| compound | space group | system | functional | DOS within ~0.4 eV of EF [states/eV per atom] |
|---|---|---|---|---|
| cubic Hf₂Ru₆C | Fm-3m, #225 | neutral Ru-on-Hf antisite (Ru_Hf), 36 atoms per supercell | r²SCAN+SOC | 0.813 |